Simulation summary

At the PBEsol level, K₂NiF₆ (Fm3̄m) (remark: without LO-TO splitting) shows a maximum zone-center phonon frequency (no LO-TO splitting) of 643 1/cm. Experimentally, it has a highest zone-centre phonon of 658 cm⁻¹ (nu3 Ni-F stretch).